Calculated properties

According to DFT (PBE), Mg substituting for Li in LiC6 (P6/mmm) (under -3% of biaxial strain in the (0001) plane, 1 in 6) has an electronic DOS in a window of about ±0.4 eV centered on the Fermi energy of 0.160 states/eV per atom.
According to DFT (PBEsol), HfTa2MoW2C6 (Pm) has an electronic DOS in a window of about ±0.4 eV centered on the Fermi energy of 0.378 states/eV per atom.
At the PW91 level, an Al atom occupying a Ga lattice site in CuGaSe2 (P3m1) (1 of 9 replaced) shows an electronic DOS in a window of about ±0.4 eV centered on the Fermi energy of 0.174 states/eV per atom.
At the revTPSS level, a neutral vacancy on the Ge sublattice in Cu2Sb-type MnAlGe (24-atom supercell) shows an electronic DOS in a window of about ±0.4 eV centered on the Fermi energy of 0.401 states/eV per atom, a spin polarization near EF of -15.47 %, a net spin magnetization integrated over the cell of 16.19 Bohr magnetons and a largest atomic spin magnetic moment of 2.059 Bohr magnetons.
According to DFT (PBEsol), a Bi atom occupying a Si lattice site (site 4 of 4) in Ti3PdSi4 (Pm) (6.25% Bi-doped) has an electronic DOS in a window of about ±0.4 eV centered on the Fermi energy of 0.528 states/eV per atom.
At the DFT (PBE) level, an Al atom occupying a Sn lattice site (next to 4 Sn) in Sn2Si (Imma) (1 of 20 replaced) (remark: doubtful: it relaxed to a cell whose proportions differ from the given one's by over 8%) shows an electronic DOS in a window of about ±0.4 eV centered on the Fermi energy of 0.176 states/eV per atom.
According to DFT (PBE), Ge3Si11C2 (Cm) has an electronic DOS in a window of about ±0.4 eV centered on the Fermi energy of 0.111 states/eV per atom.
According to PBE+D3(BJ), ordered MoS0.75Te1.25 (Pm) has an electronic DOS in a window of about ±0.4 eV centered on the Fermi energy of 0.376 states/eV per atom.
According to DFT (PBEsol), a Sc atom occupying a vanadium lattice site in a sheet of V2CO2 (1 of 8 replaced) has an electronic DOS in a window of about ±0.4 eV centered on the Fermi energy of 0.552 states/eV per atom, a spin polarization near EF of 26.33 %, a net spin magnetization integrated over the cell of 2.637 Bohr magnetons and a largest atomic spin magnetic moment of 0.519 Bohr magnetons.
At the r2SCAN meta-GGA level, CuAl2O4 (Fd-3m) (remark: doubtful: the average over energy may be far from the value at the Fermi level itself, and can even change the other way) shows an electronic DOS in a window of about ±0.4 eV centered on the Fermi energy of 0.413 states/eV per atom and a spin polarization near EF of -97.68 %.
At the DFT (PBE) level, a neutral vacancy on the N sublattice (site 1 of 3) in ordered Hf0.6Ti0.4N (R-3m) (40-atom supercell) shows an electronic DOS in a window of about ±0.4 eV centered on the Fermi energy of 0.378 states/eV per atom.
At the DFT (PBEsol) level, a Zr atom occupying a Hf lattice site (3-fold site) in Hf8C5 (R-3m) (3.12% Zr-doped) shows an electronic DOS in a window of about ±0.4 eV centered on the Fermi energy of 0.409 states/eV per atom.
According to r2SCAN meta-GGA, HfPtSi2 (Pmn2_1) has an electronic DOS in a window of about ±0.4 eV centered on the Fermi energy of 0.320 states/eV per atom.
At the r2SCAN meta-GGA level, a Li atom occupying a Cu lattice site in CuSnO2 (P4/nmm) (25% Li-doped) shows an electronic DOS in a window of about ±0.4 eV centered on the Fermi energy of 0.242 states/eV per atom.
According to DFT-LDA, In substituting for Bi (site 6 of 8) in Bi8TeSe3 (P3m1) (1 in 32) has an electronic DOS in a window of about ±0.4 eV centered on the Fermi energy of 0.453 states/eV per atom.
According to DFT (PBE), a neutral vacancy on the Ru sublattice in ZrRuNiSi2 (I-4m2) (25-atom supercell) has an electronic DOS in a window of about ±0.4 eV centered on the Fermi energy of 0.493 states/eV per atom.
At the GFN1-xTB (tight binding) level, a neutral vacancy on the Ge sublattice (site 3 of 5) in ordered Sn0.125Ge0.875 (Amm2) (32-atom supercell) shows an electronic DOS in a window of about ±0.4 eV centered on the Fermi energy of 0.236 states/eV per atom.
According to GFN1-xTB (tight binding), Si4Ge3C (P-43m) has an electronic DOS in a window of about ±0.4 eV centered on the Fermi energy of 0.168 states/eV per atom.
At the DFT (PBEsol) level, a Cu atom occupying a Ni lattice site (next to 1 Bi, 3 Ni and 6 Sn) in Ni3Sn3Bi (Cm) (6.67% Cu-doped) shows an electronic DOS in a window of about ±0.4 eV centered on the Fermi energy of 0.439 states/eV per atom.
According to DFT (PBEsol), an Al atom occupying a Si lattice site in CuGa2SiN4 (P-6m2) (1 of 4 replaced) has an electronic DOS in a window of about ±0.4 eV centered on the Fermi energy of 0.227 states/eV per atom.
According to DFT (PBEsol), ordered Zr0.5Hf1.5AlN (P3m1) has an electronic DOS in a window of about ±0.4 eV centered on the Fermi energy of 0.342 states/eV per atom.
According to r2SCAN meta-GGA, a Bi atom occupying a Sb lattice site (5-fold site) in SrCu2Sb2 (P4/nmm) (25% Bi-doped) has an electronic DOS in a window of about ±0.4 eV centered on the Fermi energy of 0.291 states/eV per atom.
According to r2SCAN+rVV10, C15 CaAl2 (Fd-3m) has an electronic DOS in a window of about ±0.4 eV centered on the Fermi energy of 0.439 states/eV per atom.
According to DFT (PBEsol), an In atom occupying a Cr lattice site in CrMn2Te3 (P-1) (1 of 4 replaced) has an electronic DOS in a window of about ±0.4 eV centered on the Fermi energy of 0.582 states/eV per atom, a spin polarization near EF of -31.97 %, a net spin magnetization integrated over the cell of 6.657 Bohr magnetons and a largest atomic spin magnetic moment of 3.865 Bohr magnetons.